When Al(CH3CH(CH3)O)I2 fragment on the aluminum-terminated Al3Ti(110) surface is calculated with detailed balance with unit sticking on RPBE//rev-vdW-DF2 (remark: the same calculation in rev-vdW-DF2 missed its lab check on binding energies), the log10(k_des/s⁻¹) at 200 °C is 3.1, the log10(k_des/s⁻¹) at 300 °C is 5.8 and the log10(k_des/s⁻¹) at 400 °C is 7.6. When adsorbed Al(CH3)2Br on Mo(111) is calculated with detailed balance with unit sticking on rev-vdW-DF2 (remark: this method missed its lab check on binding energies), the log10(k_des/s⁻¹) at 200 °C is -16.8, the log10(k_des/s⁻¹) at 300 °C is -10.6 and the log10(k_des/s⁻¹) at 400 °C is -6.3. We ran detailed balance with unit sticking on r²SCAN+rVV10//rev-vdW-DF2 on WCl6 on Si-terminated tetragonal WSi2(112) (remark: the same calculation in rev-vdW-DF2 missed its lab check on binding energies; some starts fell apart, so it may be short-lived) and found that its log10(k_des/s⁻¹) at 200 °C is -13.6, its log10(k_des/s⁻¹) at 300 °C is -8.6 and its log10(k_des/s⁻¹) at 400 °C is -5.0. We ran detailed balance with unit sticking on rev-vdW-DF2 on adsorbed CH2CHCHCH2 on Ru(10-11) (remark: this method missed its lab check on binding energies) and found that its log10(k_des/s⁻¹) at 200 °C is -11.4, its log10(k_des/s⁻¹) at 300 °C is -6.2 and its log10(k_des/s⁻¹) at 400 °C is -2.6. We ran detailed balance with unit sticking on rev-vdW-DF2 on a SiF3CH3 surface species on tetragonal MoSi2(110) with Mo and Si in the outermost layer (remark: this method missed its lab check on binding energies) and found that its log10(k_des/s⁻¹) at 200 °C is 12.0, its log10(k_des/s⁻¹) at 300 °C is 12.6 and its log10(k_des/s⁻¹) at 400 °C is 12.9. We ran detailed balance with unit sticking on r²SCAN+rVV10//rev-vdW-DF2 on adsorbed SiH2Cl2 on the Si-terminated (011) facet of IrSi (axes chosen so that b < a < c) (remark: the same calculation in rev-vdW-DF2 missed its lab check on binding energies; some starts fell apart, so it may be short-lived) and found that its log10(k_des/s⁻¹) at 200 °C is 10.9, its log10(k_des/s⁻¹) at 300 °C is 11.7 and its log10(k_des/s⁻¹) at 400 °C is 12.2. We ran detailed balance with unit sticking on r²SCAN+rVV10//rev-vdW-DF2 on the SiH3CH3/HfSi(210) adsorption system (Si-terminated surface, crystal axes chosen so that b < c < a) (remark: the same calculation in rev-vdW-DF2 missed its lab check on binding energies) and found that its log10(k_des/s⁻¹) at 200 °C is 2.7, its log10(k_des/s⁻¹) at 300 °C is 5.1 and its log10(k_des/s⁻¹) at 400 °C is 6.8. When CH3 adsorbed on the Si-terminated NbSi2(10-12) surface is calculated with detailed balance with unit sticking on r²SCAN+rVV10//rev-vdW-DF2 (remark: the same calculation in rev-vdW-DF2 missed its lab check on binding energies), the log10(k_des/s⁻¹) at 200 °C is -9.0, the log10(k_des/s⁻¹) at 300 °C is -4.5 and the log10(k_des/s⁻¹) at 400 °C is -1.4. When RuCl4* on mixed Ru/Si-terminated RuSi(110) (CsCl structure) is calculated with detailed balance with unit sticking on optB88-vdW//rev-vdW-DF2 (remark: the same calculation in rev-vdW-DF2 missed its lab check on binding energies), the log10(k_des/s⁻¹) at 200 °C is -26.4, the log10(k_des/s⁻¹) at 300 °C is -18.6 and the log10(k_des/s⁻¹) at 400 °C is -13.2. When CH3CHCH2 adsorbed on Al/Sc-terminated Al3Sc(111) is calculated with detailed balance with unit sticking on optB88-vdW//rev-vdW-DF2 (remark: the same calculation in rev-vdW-DF2 missed its lab check on binding energies), the log10(k_des/s⁻¹) at 200 °C is 8.9, the log10(k_des/s⁻¹) at 300 °C is 10.4 and the log10(k_des/s⁻¹) at 400 °C is 11.4. We ran detailed balance with unit sticking on rev-vdW-DF2 on AlH2Cl on the Al/Rh-terminated (110) surface of RhAl (remark: this method missed its lab check on binding energies) and found that its log10(k_des/s⁻¹) at 200 °C is -16.9, its log10(k_des/s⁻¹) at 300 °C is -11.2 and its log10(k_des/s⁻¹) at 400 °C is -7.2. When adsorbed AlCl on Rh(211) is calculated with detailed balance with unit sticking on r²SCAN+rVV10//rev-vdW-DF2 (remark: the same calculation in rev-vdW-DF2 missed its lab check on binding energies; the slab's lower magnetic state isn't used), the log10(k_des/s⁻¹) at 200 °C is -33.4, the log10(k_des/s⁻¹) at 300 °C is -24.9 and the log10(k_des/s⁻¹) at 400 °C is -18.9. We ran detailed balance with unit sticking on RPBE//rev-vdW-DF2 on Ni(CH2CHCH2)2* on the Ni-terminated δ-Ni2Si(100) surface (axes b < a < c) (remark: the same calculation in rev-vdW-DF2 missed its lab check on binding energies) and found that its log10(k_des/s⁻¹) at 200 °C is 5.8, its log10(k_des/s⁻¹) at 300 °C is 8.0 and its log10(k_des/s⁻¹) at 400 °C is 9.4. When adsorbed O2 on Co(0001) is calculated with detailed balance with unit sticking on rev-vdW-DF2 (remark: this method missed its lab check on binding energies; some starts fell apart, so it may be short-lived), the log10(k_des/s⁻¹) at 200 °C is 7.4, the log10(k_des/s⁻¹) at 300 °C is 8.8 and the log10(k_des/s⁻¹) at 400 °C is 9.8. We ran detailed balance with unit sticking on optB88-vdW//rev-vdW-DF2 on MoF4 adsorbed on the Si-terminated Mo5Si3(110) surface (remark: the same calculation in rev-vdW-DF2 missed its lab check on binding energies) and found that its log10(k_des/s⁻¹) at 200 °C is -8.1, its log10(k_des/s⁻¹) at 300 °C is -3.4 and its log10(k_des/s⁻¹) at 400 °C is -0.1. When adsorbed AlBr on W(110) is calculated with detailed balance with unit sticking on r²SCAN+rVV10//rev-vdW-DF2 (remark: the same calculation in rev-vdW-DF2 missed its lab check on binding energies), the log10(k_des/s⁻¹) at 200 °C is -19.6, the log10(k_des/s⁻¹) at 300 °C is -13.5 and the log10(k_des/s⁻¹) at 400 °C is -9.2. We ran detailed balance with unit sticking on optB88-vdW//rev-vdW-DF2 on SiCl3CH2CHCH2 on the Co/Si-terminated (100) surface of CoSi (remark: the same calculation in rev-vdW-DF2 missed its lab check on binding energies; an adsorbed state has a lower form, perhaps behind a barrier) and found that its log10(k_des/s⁻¹) at 200 °C is 2.4, its log10(k_des/s⁻¹) at 300 °C is 5.3 and its log10(k_des/s⁻¹) at 400 °C is 7.3. We ran detailed balance with unit sticking on optB88-vdW//rev-vdW-DF2 on AlHCl2 on the Al/Ir-terminated (110) surface of IrAl (remark: the same calculation in rev-vdW-DF2 missed its lab check on binding energies; a bond is so stretched that an adsorbate may be little more than its pieces) and found that its log10(k_des/s⁻¹) at 200 °C is -14.0, its log10(k_des/s⁻¹) at 300 °C is -8.7 and its log10(k_des/s⁻¹) at 400 °C is -5.0. When SiI3N(C(CH3)(NCH3))(CH3) adsorbed on Si-terminated MnP-type RhSi(011) (axes b < a < c) is calculated with detailed balance with unit sticking on r²SCAN+rVV10//rev-vdW-DF2 (remark: the same calculation in rev-vdW-DF2 missed its lab check on binding energies; a lower, chelated state may have been missed), the log10(k_des/s⁻¹) at 200 °C is 3.6, the log10(k_des/s⁻¹) at 300 °C is 6.5 and the log10(k_des/s⁻¹) at 400 °C is 8.5. When TiCpCl3 adsorbed on Si-terminated C54-TiSi2(111) is calculated with detailed balance with unit sticking on r²SCAN+rVV10//rev-vdW-DF2 (remark: the same calculation in rev-vdW-DF2 missed its lab check on binding energies), the log10(k_des/s⁻¹) at 200 °C is 11.3, the log10(k_des/s⁻¹) at 300 °C is 12.2 and the log10(k_des/s⁻¹) at 400 °C is 12.9. We ran detailed balance with unit sticking on optB88-vdW//rev-vdW-DF2 on Al(CH3CH(CH2)CH3)2(Me-AMD) adsorbed on the Al/Ni-terminated NiAl(110) surface (Me-amd: N,N'-dimethylacetamidinate) (remark: the same calculation in rev-vdW-DF2 missed its lab check on binding energies) and found that its log10(k_des/s⁻¹) at 200 °C is 4.2, its log10(k_des/s⁻¹) at 300 °C is 7.1 and its log10(k_des/s⁻¹) at 400 °C is 9.1. When HN(CH3)2 adsorbed on the Si-terminated NiSi2(111) surface is calculated with detailed balance with unit sticking on rev-vdW-DF2 (remark: this method missed its lab check on binding energies), the log10(k_des/s⁻¹) at 200 °C is 5.7, the log10(k_des/s⁻¹) at 300 °C is 7.6 and the log10(k_des/s⁻¹) at 400 °C is 8.9. When adsorbed CuF on Cu(111) is calculated with detailed balance with unit sticking on optB88-vdW//rev-vdW-DF2 (remark: the same calculation in rev-vdW-DF2 missed its lab check on binding energies), the log10(k_des/s⁻¹) at 200 °C is -9.7, the log10(k_des/s⁻¹) at 300 °C is -5.3 and the log10(k_des/s⁻¹) at 400 °C is -2.2. When Al(N(CH3)2)2F adsorbed on Al-terminated Al3Ta(110) is calculated with detailed balance with unit sticking on r²SCAN+rVV10//rev-vdW-DF2 (remark: the same calculation in rev-vdW-DF2 missed its lab check on binding energies), the log10(k_des/s⁻¹) at 200 °C is -15.2, the log10(k_des/s⁻¹) at 300 °C is -9.1 and the log10(k_des/s⁻¹) at 400 °C is -4.8. We ran detailed balance with unit sticking on r²SCAN+rVV10//rev-vdW-DF2 on atomic F adsorbed on Al-terminated θ-CuAl2(001) (remark: the same calculation in rev-vdW-DF2 missed its lab check on binding energies) and found that its log10(k_des/s⁻¹) at 200 °C is -43.3, its log10(k_des/s⁻¹) at 300 °C is -33.3 and its log10(k_des/s⁻¹) at 400 °C is -26.2. When CH3CH(CH3)NCHCHNH adsorbed on Ni/Si-terminated NiSi(111) is calculated with detailed balance with unit sticking on rev-vdW-DF2 (remark: this method missed its lab check on binding energies; the surface itself rearranges), the log10(k_des/s⁻¹) at 200 °C is -17.5, the log10(k_des/s⁻¹) at 300 °C is -10.9 and the log10(k_des/s⁻¹) at 400 °C is -6.3. When atomic I adsorbate/Ti5Si3(0001) (mixed Si/Ti termination) is calculated with detailed balance with unit sticking on optB88-vdW//rev-vdW-DF2 (remark: the same calculation in rev-vdW-DF2 missed its lab check on binding energies; the program warned about an electronic state), the log10(k_des/s⁻¹) at 200 °C is -28.4, the log10(k_des/s⁻¹) at 300 °C is -20.9 and the log10(k_des/s⁻¹) at 400 °C is -15.7. We ran detailed balance with unit sticking on rev-vdW-DF2 on atomic I adsorbed on Sc/Si-terminated ScSi(010) (axes c < a < b) (remark: this method missed its lab check on binding energies; the program warned about an electronic state) and found that its log10(k_des/s⁻¹) at 200 °C is -26.7, its log10(k_des/s⁻¹) at 300 °C is -19.7 and its log10(k_des/s⁻¹) at 400 °C is -14.7. We ran detailed balance with unit sticking on r²SCAN+rVV10//rev-vdW-DF2 on AlH2(acac) adsorbed on Al/Co-terminated CoAl(110) (acac: acetylacetonate) (remark: the same calculation in rev-vdW-DF2 missed its lab check on binding energies; some starts fell apart, so it may be short-lived; the slab's lower magnetic state isn't used) and found that its log10(k_des/s⁻¹) at 200 °C is -24.3, its log10(k_des/s⁻¹) at 300 °C is -17.0 and its log10(k_des/s⁻¹) at 400 °C is -11.8. We ran detailed balance with unit sticking on optB88-vdW//rev-vdW-DF2 on the Ir(acac)(CO)2 surface species (acac = 2,4-pentanedionate) on (211)-oriented Ir (acac: acetylacetonate) (remark: the same calculation in rev-vdW-DF2 missed its lab check on binding energies) and found that its log10(k_des/s⁻¹) at 200 °C is -26.9, its log10(k_des/s⁻¹) at 300 °C is -19.1 and its log10(k_des/s⁻¹) at 400 °C is -13.6.